First-principles data

Crystal	Theory	Vertical position of Cu above the clean surface's outermost atoms [Å]	Cu displacement from the ideal lattice site [Å]	Cu–Ni nearest-neighbour distance [Å]	Cu–Al nearest-neighbour distance [Å]	Partial charge on Cu from Bader analysis [e]	max. host atom displacement [Å]
one copper atom incorporated on the aluminum sublattice in the outermost plane of the aluminum-terminated (100) face of NiAl	rev-vdW-DF2	-0.05	0.05	2.49	2.76	-0.24	0.10